Simulation summary

With r2SCAN+rVV10, we obtain for an individual Al adatom on Ta(110) at +1.5% (tensile) in-plane biaxial strain (remark: not checked against measurements) an activation energy for adatom hopping along the easiest direction of 0.472 eV.